Crystal	System	Theory	Remark	Result
aminated m-HfO2(001) with 3.8 bridging NH2/nm² and 3.8 bridging OH/nm²	reaction O-H* + Ru(tmm)(CO)3 → O-Ru(CO)3(tmm·H)* (Ru(tmm)(CO)3 = tricarbonyl(trimethylenemethane)ruthenium), 1.06 nm² cell	rev-vdW-DF2//r2SCAN+rVV10	r2SCAN+rVV10 missed its lab check on barriers; a lower path may exist; crowded by its periodic images; the slab has a lower form	transition-state energy referenced to the reactants at infinite separation 2.06 eV
clean (110) facet of W	reaction MoO2Br2 → MoO2Br* + Br*, 1.13 nm² cell	r2SCAN+rVV10	this method missed its lab check on barriers; a higher saddle may lie on the way; the saddle may be that of another motion	transition-state energy referenced to the reactants at infinite separation -5.56 eV; highest energy barrier from a minimum lying on the path itself 0.27 eV
TiN(111), with a full layer of O in the places of the next N, and H on one O in three, carrying the product of O-H* + Ru(acac)2(CO)2 → O-Ru(acac)(CO)2* + Hacac	H2 adsorbed, 1.62 nm² cell	r2SCAN+rVV10	the precursor's own reaction is doubtful	closest approach of the molecule's H to any surface Ru atom 2.58 Å; Q_Bader(adsorbate) -0.01 e
a-SiO2 with a surface OH coverage of 4.1 per nm²	reaction O-H* + CCTBA → O-Co2(CO)6(C6H10·H)* (CCTBA = dicobalt hexacarbonyl tert-butylacetylene) at a full inhibitor layer of (dimethylamino)trimethylsilane (bound by SiMe3(NMe2) + H* → SiC3H9* + C2H7N; 2.8 per nm²), 1.45 nm² cell, gas at 10 Pa	transition-state theory on r2SCAN+rVV10	not checked against measurements; a structure isn't fully relaxed; from a constrained structure, not a true saddle; one patch of a glass that a learned potential made; other bonds change too; the slab has a lower form; with estimated vibrations	log10 of the pre-exponential factor for the reaction from the adsorbed state in s⁻¹ at 250 °C 11.8; log10 of the surface reaction rate constant relative to the adsorbed state, k in s⁻¹, T = 250 °C -28.9